Simulation summary

monoclinic MnH₂Te₂ (C2/m) by r2SCAN+rVV10 => density of states at the Fermi level 0.22 per eV per atom
tetragonal Th₂Ni₄ZnSi₃ (P4̄m2) by r2SCAN meta-GGA => density of states at the Fermi level 0.65 per eV per atom
tetragonal RhZnGe (P4/nmm) by r2SCAN meta-GGA => density of states at the Fermi level 0.33 per eV per atom
orthorhombic BaCu₂Ga₅ (Immm) by r2SCAN meta-GGA => density of states at the Fermi level 0.33 per eV per atom
cubic Ta₄Fe₇Ge₆ (Im3̄m) by r2SCAN meta-GGA => density of states at the Fermi level 0.41 per eV per atom
Zr6ZnN (P-1) by r2SCAN meta-GGA => density of states at the Fermi level 0.78 per eV per atom
Ba2CuSn3 (Fmmm) by r2SCAN meta-GGA => density of states at the Fermi level 0.20 per eV per atom
tetragonal RuAgZn₂ (P4/mmm) by r2SCAN meta-GGA => density of states at the Fermi level 0.35 per eV per atom
Ag4Au3Sn2 (C2/m) by r2SCAN meta-GGA => density of states at the Fermi level 0.28 per eV per atom
orthorhombic In₂MoTeO₈ (Cmmm) by r2SCAN meta-GGA => density of states at the Fermi level 0.038 per eV per atom
monoclinic La₅Zn₂Sn₅ (C2/m) by r2SCAN meta-GGA => density of states at the Fermi level 0.51 per eV per atom
tetragonal Ba₃ScIn₄ (P4/mmm) by r2SCAN meta-GGA => density of states at the Fermi level 0.68 per eV per atom
Sr2MgNi3Sn4 (P-4m2) by r2SCAN meta-GGA => density of states at the Fermi level 0.51 per eV per atom
tetragonal SrLa₂SbN (P4/mmm) by r2SCAN+rVV10 => density of states at the Fermi level 0.62 per eV per atom
Rh3Cu4 (I4/mmm) by r2SCAN meta-GGA => density of states at the Fermi level 0.82 per eV per atom
orthorhombic Y₃Mg₉Pd₂ (Immm) by r2SCAN meta-GGA => density of states at the Fermi level 0.77 per eV per atom
rhombohedral Zr₂Au₂Zn₁₅ (R3̄m) by r2SCAN meta-GGA => density of states at the Fermi level 0.25 per eV per atom
LaMnAuGe2 (I-4m2) by r2SCAN meta-GGA => density of states at the Fermi level 0.36 per eV per atom
orthorhombic CaGaAl (Pnma) by r2SCAN meta-GGA => density of states at the Fermi level 0.24 per eV per atom
BaLaPt2 (P4/mmm) by r2SCAN meta-GGA => density of states at the Fermi level 0.51 per eV per atom
rhombohedral Y₈CP₃S₃ (R3̄m) by r2SCAN meta-GGA => density of states at the Fermi level 0.36 per eV per atom
ScMnNi (Imma) by r2SCAN meta-GGA => density of states at the Fermi level 0.57 per eV per atom
ZrTiAuN (Cmcm) by r2SCAN meta-GGA => density of states at the Fermi level 0.31 per eV per atom
NbMnAl2 (P4/mmm) by r2SCAN meta-GGA => density of states at the Fermi level 0.44 per eV per atom